Within r²SCAN, the SrCa₂Zn₂ (100) surface (I4/mmm, #139) (4.9 Å film) is found to have a work function of 2.27 eV.
the YWC₂ (110) surface (Pnma, #62) (7.2 Å film) was studied in WC, where its work function equals 3.78 eV.
Within r²SCAN, the BeZnGe₂As₄ (100) surface (I4̄2m, #121) (13.8 Å film) is found to have a work function of 4.62 eV.
A sheet of HfTiSe₂Te₂ (Cm, #8) (3 layers) was studied in PBEsol (remark: doubtful), where its work function equals 5.14 eV.
A (001) film of YFe₄Sn₆ (about 9 Å thick (on the ordered crystal's own axes)) was studied in r²SCAN (remark: doubtful), where its work function equals 4.67 eV.
the Y₂Hf₂N₃ (001) surface (C2/m, #12) (16.4 Å film) was studied in LDA, where its work function equals 3.22 eV.
Within HSE06, the TaWO₄ (100) surface (Pmn2₁, #31) (4.1 Å film) is found to have a work function of 2.66 eV.
the Ti₃C₂N (010) surface (Immm, #71) (4.3 Å film) was studied in LDA, where its work function equals 3.77 eV.
Within PBEsol, the La₃ZnAl₃Si₂ (101̄0) surface (P6̄2m, #189) (12.5 Å film) is found to have a work function of 2.52 eV.
Within r²SCAN, the NiHfAs₂ (100) surface (P4/nmm, #129) (7.6 Å film) is found to have a work function of 4.64 eV.
Within PBEsol, the (110) surface of Cs2NaTiCl6 (Fm-3m) (10.9 Å film) is found to have a work function of 3.89 eV.
Within LDA, the TaCo₂Ga (110) surface (Fm3̄m, #225) (8.3 Å film) is found to have a work function of 4.85 eV.
the YPo (001) surface (Fm3̄m, #225) (9.4 Å film) was studied in HSE06 (remark: doubtful), where its work function equals 2.79 eV.
Within r2SCAN+SOC, the Ti₃WAl₂C₂ (112̄0) surface (P3m1, #156) (4.5 Å film) is found to have a work function of 3.79 eV.
Within r2SCAN+rVV10, the BaNi₃P₂ (100) surface (C2/m, #12) (19.8 Å film) is found to have a work function of 3.35 eV.
The (110) surface of Pd5Sn2 (Ibam) (11.5 Å film) was studied in HSE06, where its work function equals 4.62 eV.
A (110) film of Co₂Pt (about 7 Å thick ({100} on the underlying cubic axes)) was studied in BEEF-vdW, where its work function equals 5.25 eV.
Within optPBE-vdW, the (110) surface of TiMnFePt (F-43m) (4.2 Å film) (remark: doubtful) is found to have a work function of 4.50 eV.
Within PBEsol, a (010) film of Ti₂Al (about 9 Å thick, with Cd for the outermost Al) is found to have a work function of 4.57 eV.
Within PBEsol, the TaSi₂C₃ (112̄0) surface (P3m1, #156) (8.5 Å film) is found to have a work function of 4.40 eV.
The (110) surface of YInBi2 (P4/mmm) (8.8 Å film) was studied in LDA, where its work function equals 4.04 eV.
A (010) film of Hf2ZnSi (about 9 Å thick (on the ordered crystal's own axes), with Cd for the outermost Zn) was studied in HSE06, where its work function equals 4.18 eV.
The (10-10) surface of LaScNi2Sn2 (P-3m1) (3.8 Å film) was studied in HSE06, where its work function equals 4.22 eV.
Within HSE06, P substituting for Te (site 3 of 3) in a sheet of Sb4STe5 (1 in 10) is found to have a work function of 4.98 eV.